transition-state theory on optB88-vdW//r²SCAN+rVV10 (no better than guessing on published processes) predicts that the initial uptake of tetrakis(dimethylamido)hafnium after the inhibitor butanal (100 Pa; a full layer wherever it stays) on bare W(110) versus methylated amorphous SiO2 (a model of SiOCH), with 2.8 Si-CH3 and 1.4 OH per nm² (precursor at 10 Pa) (remark: r2SCAN+rVV10 missed its lab check on sticking probabilities; first steps on ideal surfaces, not a film's selectivity; one patch of a glass that a learned potential made; the slab may have a lower form; this approach missed its lab check on selectivity; uptake on SiOCH may be too high; uptake on W(110) may be too high) has a log10(R_W(110)/R_SiOCH) for uptake at 150 °C of -16.1, a log10(R_W(110)/R_SiOCH) for uptake at 250 °C of -15.1 and a log10(R_W(110)/R_SiOCH) for uptake at 350 °C of -14.3.